{"compound": "vacuum-separated HfO₂ (011) slab containing 8 cation planes and constructed from the non-centrosymmetric orthorhombic structure (space group Pca2_1)", "system": "c as the polar axis, 1 O removed from each side per 37 Å² cell, 2 F added for every O removed", "method": "r2SCAN+rVV10", "remark": "not checked against measurements; includes the effect of the field from its faces' net charge; it may have no barrier to the lower form; only metastable", "excess energy per surface area (mean of both faces, relative to the crystal and free HF and H2O at 0 K) [J/m²]": 0.817, "energy relative to the bulk monoclinic (P21/c) phase and free HF and H2O at 0 K [meV per cation]": 281.6, "energy above the lowest structure found for this film [meV per cation]": 14}
{"compound": "a free-standing (011) film of 8 cation layers cut from polar orthorhombic (Pca21) ZrO2", "system": "polar axis c, at +3% biaxial strain, bare, faces named by its polarization as cut", "method": "LDA on r2SCAN+rVV10 geometries", "remark": "not checked against measurements; the film left that phase as it relaxed, and what it became depends on the search", "excess energy per surface area (mean of both faces, relative to the equally strained crystal) [J/m²]": 1.420, "energy relative to the bulk monoclinic (P21/c) phase without strain [meV per cation]": 590.0, "vacuum level at the polarization's positive face minus that at its negative face [eV]": 0.00}
{"compound": "vacuum-separated Hf₀.₅Zr₀.₅O₂ (101) slab containing 16 cation planes and constructed from the non-centrosymmetric orthorhombic structure (space group Pca2_1)", "system": "c-axis polarization, alternating hafnium and zirconium planes, uncovered surfaces", "method": "r2SCAN+rVV10", "remark": "not checked against measurements; unsure, as the film's gap is nearly or fully closed in r2SCAN+rVV10; includes the effect of the field from its faces' net charge; it may have no barrier to the lower form; only metastable", "excess energy per surface area (mean of both faces, relative to the crystal) [J/m²]": 2.445, "energy relative to the bulk monoclinic (P21/c) phase [meV per cation]": 389.7, "energy above the lowest structure found for this film [meV per cation]": 63}